Crystal; Space group; Method; Result; experiment
silver chloride; P63/mmc; r2SCAN meta-GGA; formation enthalpy -0.64 eV/atom; AgCl (Fm-3m): formation enthalpy = -30.3 kcal/mol (291 K)
C40 chromium disilicide; P6222; r2SCAN meta-GGA; r2SCAN high-frequency relative permittivity 26.78; electronic permittivity = 28.1